| formula | case | method | remark | result |
|---|---|---|---|---|
| Si | cadmium interstitial, charge +2, atom: Si with 4 Si at 2.33 to 2.47 Å and 1 Cd at 2.54 Å, 2.5 Å from the defect | HSE06 ΔSCF on r²SCAN geometries | such values missed their lab check; one k-point can split like atoms by about 0.3 eV; the frozen core may make Si's shifts 10 to 20% too large | Si 2p BE shift vs. pristine crystal 1.03 eV |
| SiO2 on Si(111) (model 2) | Si atom (bonded to 4 O at 1.61 to 1.63 Å; 1.4 Å into the amorphous SiO2 from the interface) in a stack | HSE06 ΔSCF | atoms' shifts narrowly missed their lab check; one small model of the interface; the frozen core made Si's shifts 12% too large in test molecules; includes this model's interface dipole | Si 2p core-level shift with respect to the mean binding energy in the silicon interior 3.47 eV |